Simulation summary

| formula | space group | case | theory | remark | result | experimental value |
|---|---|---|---|---|---|---|
| Zr2Ti2VN5 | R-3m | neutral Ti vacancy, 40-atom cell, from the pure elements | PBEsol | - | formation enthalpy 3.68 eV | - |
| MgBe2Te3 | Cc, No. 9 | gold incorporated on the beryllium sublattice (Au_Be) (site 1 of 2), 1 in every 12 substituted | WC | doubtful: the moment doesn't fit the electron count, so bands are partly filled on this k-mesh | M_tot per cell 0.648 μB; maximum spin magnetic moment on a single atom 0.098 μB | - |
| Y8GaP3Se4 | R-3m, No. 166 | - | LDA | - | DOS near E_F (about ±0.4 eV) 0.304 states/eV per atom | - |
| AgNCO | P2_1/m, No. 11 | rhenium incorporated on the silver sublattice (Re_Ag), 1 in every 8 substituted | r2SCAN+rVV10 | - | energy of substitution 3.74 eV | - |
| LaNi6Si4 | P-6m2, No. 187 | - | optPBE-vdW | - | DOS near E_F (about ±0.4 eV) 0.571 states/eV per atom | - |
| Fe2GaAl | P4/mmm | neutral Al vacancy, 32-atom cell | PBEsol | - | DOS near E_F (about ±0.4 eV) 0.967 states/eV per atom; degree of spin polarisation around E_F -35.97 %; maximum spin magnetic moment on a single atom 1.739 μB | - |
| LaNiCuAl2 | P4/nmm, No. 129 | (100) facet, 4.2 Å thick film | PBEsol | - | electron work function 3.05 eV | - |
| MgYNi2Ga2 | P-3m1, No. 164 | - | PBEsol | without LO-TO splitting | highest phonon wavenumber at q = 0 (without LO–TO splitting) 291 cm⁻¹ | - |
| Sr5Pb3F | Fmmm | Sb substituting for Pb (9-fold site), 1 in 12 | r²SCAN | - | energy of substitution -1.37 eV | - |
| Ti4C3N | Pm-3m, No. 221 | neutral missing titanium atom (V_Ti) (next to 6 C), 32 atoms per supercell | PBEsol | - | DOS near E_F (about ±0.4 eV) 0.275 states/eV per atom | - |
| NiCu5Al2 | P4/mmm, No. 123 | neutral nickel on the copper site (Ni_Cu) (next to 4 Al and 8 Cu), 32-atom cell, μ_i = μ_i(pure element) | PET-OMat-S (machine-learned potential) | - | formation enthalpy -0.30 eV | - |
| α′-CoFe | - | - | HSE06 | - | DOS near E_F (about ±0.4 eV) 0.143 states/eV per atom; degree of spin polarisation around E_F 62.08 %; maximum spin magnetic moment on a single atom 3.341 μB | ordered moment = 3 μB (CuZn type, for Fe, ordered state) |
| Ta2WMoN4 | P2/m, No. 10 | - | r2SCAN+rVV10 | - | DOS near E_F (about ±0.4 eV) 0.379 states/eV per atom | - |
| NbWO4 | I4_1md, No. 109 | (110) facet, 7.3 Å thick film | r²SCAN | - | average nearest-neighbor distance 1.939 Å; film thickness measured between the outermost atomic centers 7.624 Å; shortest interatomic distance 1.865 Å | - |
| Ca2MgSe3 | Immm, No. 71 | - | r2SCAN+D3(BJ)-ATM | - | volume per atom 23.9 A^3/atom | - |
| CrFe4Ir | F-43m, No. 216 | rhodium incorporated on the iridium sublattice (Rh_Ir), 1 in every 4 substituted | r²SCAN | - | cell length a 6.774 Å; ⟨d⟩ from the doped site to its 16 NNs 2.845 Å; lattice volume change on a per-atom basis 0.165 % | - |
| HfZr2CN2 | I4/mmm, No. 139 | oxygen incorporated on the carbon sublattice (O_C), 1 in every 5 substituted | r²SCAN | doubtful | energy of substitution -2.82 eV | - |
| Sn3PtS6Te2 | Cm | neutral S vacancy (site 1 of 4), 24-atom cell | HSE06 | - | mean outward displacement of first-shell atoms from the defect site 0.070 Å; largest host-atom relaxation distance 0.687 Å | - |
| LiAuC2 | P-6m2, No. 187 | - | HSE06 | - | volume per atom 16.7 A^3/atom | - |
| CaTcF6 | Fm-3m, No. 225 | - | SevenNet-l3i5 (machine-learned potential) | - | bulk modulus K 63 GPa | - |
| BaSi2 | P4332 | Cl substituting for Si, 1 in 32 | r²SCAN | - | cell length a 6.785 Å; ⟨d⟩ from the doped site to its 3 NNs 2.939 Å; lattice volume change on a per-atom basis 2.152 % | - |
| Zr2VCN2 | Imm2, No. 44 | (010) facet, 9.0 Å thick film | r²SCAN | doubtful: it includes the strain energy of another functional's geometry | surface energy per unit area 1.31 J/m² | - |
| RbCuC2 | P4_2/mmc, No. 131 | strontium incorporated on the rubidium sublattice (Sr_Rb), 1 in every 8 substituted | r²SCAN | - | energy of substitution -0.62 eV | - |
| RbNiInCl6 | P312, No. 149 | neutral interstitial indium (In_i), 27 atoms per supercell | r2SCAN+rVV10 | - | M_tot per cell 5 μB; maximum spin magnetic moment on a single atom 1.436 μB | - |